Computed values

trigonal tin disulfide (0001) on a cubic calcium fluoride (111) substrate by r2SCAN+rVV10 with HSE06 band edges → valence band offset ΔE$_{v}$ (positive if lower in CaF$_{2}$) 1.92 eV, conduction band offset ΔE$_{c}$ (positive if lower in CaF$_{2}$) -5.28 eV
amorphous Ti$_{0.7}$Hf$_{0.3}$O$_{2}$ on top of silicon by dielectric-dependent PBE0 (remark: a learned potential made the glass; this method failed its lab check) → computed band-gap energy of the gate insulator 4.917 eV
largely disordered NiSc on amorphous ZrO2 by r2SCAN meta-GGA (remark: a learned potential made the glass; this method failed its lab check) → effective work function of the metal on the dielectric 3.576 eV
Fm-3m Co2FeAl(110) on Pm-3m YB6(110) by r2SCAN+rVV10 → interfacial work of separation 3.26 J m-2, closest atomic contact across the interface 2.00 Å, ΔΦ (Co$_{2}$FeAl relative to YB$_{6}$) -0.70 eV
bismuth scandate/strontium stannate heterostructure, pseudomorphic on SrSnO$_{3}$(001) by a dielectric-dependent hybrid + SOC → valence band offset ΔE$_{v}$ (positive if lower in SrSnO$_{3}$) 1.360 eV, computed bandgap of BiScO$_{3}$ 3.468 eV, computed bandgap of SrSnO$_{3}$ 4.281 eV
C2/m Al2O3(100) on P21/c Ba2TiO4(010) by r2SCAN+rVV10 → interfacial work of separation 0.78 J m-2, closest atomic contact across the interface 1.78 Å, interface dipole 1.16 eV
tetragonal Si$_{3}$Ge(112) [diamond structure (110)] on a tetragonal InGaP$_{2}$(112) [zincblende (110)] substrate by r2SCAN+rVV10 (remark: not checked against measurements) → valence band offset ΔE$_{v}$ (positive if lower in InGaP$_{2}$) 0.33 eV, conduction band offset ΔE$_{c}$ (positive if lower in InGaP$_{2}$) -0.59 eV
amorphous Ti$_{0.6}$Nd$_{0.4}$O$_{1.8}$ on top of InGaP$_{2}$ by dielectric-dependent PBE0 (remark: a learned potential made the glass; this method failed its lab check; 4f levels left out) → computed band-gap energy of the gate insulator 5.038 eV
hexagonal tungsten carbide (10$\bar{1}$0)/tetragonal iridium oxide (110) stack by r2SCAN+rVV10 → interfacial work of separation 2.31 J m-2, closest atomic contact across the interface 1.45 Å, ΔΦ (WC relative to IrO$_{2}$) -0.51 eV
interfacial Sc impurity occupying the Al, Ga or In site in the In$_{0.5}$Al$_{0.5}$P-on-In$_{0.5}$Ga$_{0.5}$P(001) heterostructure, 1.55×10¹⁴ cm⁻² by r2SCAN meta-GGA → relative energy (Ga site in bulk-like In$_{0.5}$Ga$_{0.5}$P vs. main interface site) 0.01 eV, ΔE vs. main interface site (Ga site, In$_{0.5}$Ga$_{0.5}$P atomic layer 8) 0.02 eV, relative energy for Ga-site substitution in the fourth In$_{0.5}$Ga$_{0.5}$P atomic layer (main interface site = 0) 0.02 eV, solute energy relative to the main interface site (substituted for Ga, second atomic layer on the In$_{0.5}$Ga$_{0.5}$P side) 0.00 eV, E(In site, 1st atomic layer of In$_{0.5}$Al$_{0.5}$P) − E(main interface site) 0.14 eV, E(Al site, 1st atomic layer of In$_{0.5}$Al$_{0.5}$P) − E(main interface site) 0.04 eV
P42/mnm MgF2(100) on Pm-3m Ca3SnO(110) by r2SCAN+rVV10 → interfacial work of separation 0.59 J m-2, closest atomic contact across the interface 2.21 Å, interface dipole 1.41 eV
MnB on β-Ga2O3(001) by r2SCAN with HSE06 band edges (remark: this method failed its lab check) → φ$_{Bn}$ 0.28 eV, φ$_{Bp}$ 3.91 eV